Simulation summary

Formula  Case  Functional  Remark  Result
O vacancy with added H and F near the a-Al2O3/a-InGaZnO4 interface  0.2 Å from interface 1 on the amorphous InGaZnO4 side  DFT-HSE06  one site in one model; a lower structure may be missing; not checked against measurements  binding energy (positive if bound) relative to a free H atom and a free F atom (charge +2 before and after) 7.88 eV; binding energy (positive if bound) relative to a free H atom and a free F atom (Fermi level at the VBM of amorphous InGaZnO4) 7.88 eV; binding energy (positive if bound) relative to a free H atom and a free F atom (Fermi level at mid-gap of amorphous InGaZnO4) 7.88 eV; binding energy (positive if bound) relative to a free H atom and a free F atom (Fermi level at the CBM of amorphous InGaZnO4) 7.88 eV
near-interface oxygen vacancy with H and F added to it in the a-SiO2/a-InGaZnO4 stack (model 2)  1.2 Å from interface 1 on the amorphous InGaZnO4 side  HISS  one site in one model; the defect moves or rebonds away from this site; a nearby site is lower; a lower structure may be missing; not checked against measurements  binding energy (positive if bound) relative to a free H atom and a free F atom (charge +2 before and after) 6.99 eV; binding energy (positive if bound) relative to a free H atom and a free F atom (Fermi level at the VBM of amorphous InGaZnO4) 6.99 eV; binding energy (positive if bound) relative to a free H atom and a free F atom (Fermi level at mid-gap of amorphous InGaZnO4) 6.99 eV
O vacancy with added H and F near the a-Al2O3/a-InGaZn4O7 interface  0.2 Å from interface 1 on the amorphous Al2O3 side  DFT-HSE06  one site in one model; a nearby site is lower; a lower state of another sort isn't counted; not checked against measurements  binding energy (positive if bound) relative to a free H atom and a free F atom (charge +1 before and after) 5.86 eV
an O vacancy with added H and F near the interface of amorphous HfO2 on amorphous InGaZn4O7  0.6 Å into the amorphous InGaZn4O7 from interface 1  DFT-r2SCAN  one site in one model; a nearby site is lower; a lower state of another sort isn't counted; includes a wider rearrangement of the stack; a lower structure may be missing; not checked against measurements  binding energy (positive if bound) relative to a free H atom and a free F atom (charge +2 before and after) 8.40 eV; binding energy (positive if bound) relative to a free H atom and a free F atom (Fermi level at the VBM of amorphous InGaZn4O7) 8.40 eV; binding energy (positive if bound) relative to a free H atom and a free F atom (Fermi level at mid-gap of amorphous InGaZn4O7) 8.40 eV; binding energy (positive if bound) relative to a free H atom and a free F atom (Fermi level at the CBM of amorphous InGaZn4O7) 8.40 eV